LiSrScF₆ [P-31c]
functional: DD-r²SCANH with spin-orbit coupling
calculated band gap: 13.3 eV

CSCl₆ [P-1]
functional: r²SCAN+D4
cell volume per atom: 26 A^3/atom

BaPb₂TeO₆ [R-3]
functional: r²SCANh
cell volume per atom: 17 A^3/atom

TiFeCoSn [R-3m], u: 6.7, j: 0.82, double counting: fixed, kelvin: 600
functional: PBEsol+DMFT at 600 K with U = 6.7 eV, J = 0.82 eV and a fixed double counting, paramagnetic
gap in the paramagnetic DMFT spectral function: 0.0 eV
DMFT mass enhancement 1/Z: 2.1
γ per formula unit (DMFT): 35.2 mJ/(mol K²)
largest long-lived local moment of the paramagnet along a single axis from dynamical mean-field theory: 0.7 μ_B
largest instantaneous local magnetic moment along one axis from DMFT: 1.82 μ_B